[r²SCAN] orthorhombic Na2CaGeO4 [No. 31]: magnetic moment = 0.0 μB/atom
[r²SCAN] tetragonal Hf2Ge [No. 140], O(i): binding energy of one added O atom = 4.35 eV, volume that one added O atom takes up = 8.2 Å³, change of the cell's net moment with one O atom added = 0.00 μB
[r²SCAN+rVV10, against HSE06's band edges] rhombohedral ordered GaTe0.5Se0.5 [No. 160], H(i): defect's donor level, below the conduction-band bottom = 0.80 eV, defect's acceptor level, above the valence-band top = 0.40 eV, defect's deepest level, from the nearer band edge = 0.40 eV, formation energy of interstitial H⁺ at the valence-band top = 1.29 eV
[r²SCAN] monoclinic MgV2N3 [No. 8]: computed least direct gap = 0.31 eV
[r²SCAN] monoclinic Sc2ZrMoN4 [No. 13], (121) slab: work function = 2.4 eV
[GGA-PBEsol] orthorhombic CsLi2TlSiO4 [No. 46]: formation energy = -2.0 eV/atom
[r²SCAN] hexagonal Ti5AlBi3 [No. 193], O(i): binding energy of one added O atom = 2.88 eV, volume that one added O atom takes up = 16.8 Å³, change of the cell's net moment with one O atom added = 0.00 μB
[r²SCAN] cubic La3Zn3HfTaO12 [No. 206]: bulk modulus = 149 GPa
[r²SCAN] GdLu2H3O3 [Imm2]: bulk modulus = 139 GPa
[r²SCAN+U] FeTi2O6 [P42/mnm]: formation energy = -2.6 eV/atom
[r²SCAN+rVV10] hexagonal CoZn3 [No. 194]: formation energy = 0.0 eV/atom
[r²SCAN] BiW2S4Cl3 [P312], (0001) surface: surface energy = 0.0 J/m2
[r²SCAN] orthorhombic BaPd5 [No. 62]: bulk modulus = 84 GPa
[r²SCAN] tetragonal Ho2Pt [No. 140], (211) slab: work function = 3.3 eV
[r²SCAN+rVV10] tetragonal NaLi4Ti4Ga6 [No. 123], non-spin-polarized: density = 4.11 g/cm³, cohesive energy = 3.40 eV/atom, states at Fermi level = 0.426 per eV per atom
[a learned potential, on a structure that the potential relaxed and DFT didn't] cubic Ni3Te [No. 221]: volume by a learned potential, on a structure that it relaxed and DFT didn't = 12.87 Å³ per atom, formation energy by a learned potential, on a structure that it relaxed and DFT didn't = -0.027 eV per atom, energy above rivals by a learned potential, on a structure that it relaxed and DFT didn't = 124 meV per atom
[r²SCAN] trigonal GaSn4Bi [No. 164]: volume = 34 Å³/atom
[G0W0 from r²SCAN] Cs8Pb7SnO12 [P1], gap: G0W0: computed least direct gap by G0W0, before the exciton = 3.91 eV
[r²SCAN+rVV10] tetragonal LiCu2B3S6 [No. 122]: volume = 14 Å³/atom
[r²SCAN+rVV10] Zn4In3Ga3As6Te4 [Pc]: computed least direct gap = 0.80 eV
[r²SCAN] hexagonal Zn3BN3 [No. 194], (10-10) slab: ionization potential = 4.3 eV
[r²SCAN+rVV10] Al2VTe4 [P-3m1]: volume = 30 Å³/atom
[r²SCAN] monoclinic La2AlRhO6 [No. 14], (100) slab: surface energy = 1.6 J/m2
[r²SCAN, against HSE06's band edges] orthorhombic Sr2Si5N8 [No. 31], B(Si): height of B's acceptor level above the valence-band top = 1.09 eV, defect's deepest level, from the nearer band edge = 1.09 eV